DFT results

r2SCAN+rVV10 gives the reaction N-H* + Ru(EtCp)2 → N-Ru(EtCp)* + EtCpH (Ru(EtCp)2 = bis(ethylcyclopentadienyl)ruthenium) at a full inhibitor layer of CF3COOH (bound by CF3COOH + NH2* → C2O2F3* + NH3; 3.4 per nm²), less one molecule per cell, on a-Si₃N₄ with 4.3 NH₂/nm² and 4.3 NH/nm² (1.16 nm² cell) (remark: one patch of a glass that a learned potential made; the slab has a lower form) a Bader charge of the reacting N atom at the transition state of -1.59 e, a Bader charge of the reacting H atom at the transition state of 0.32 e, a Bader charge of the reacting Ru atom at the transition state of 0.77 e and a Bader charge of the reacting C atom at the transition state of -0.14 e.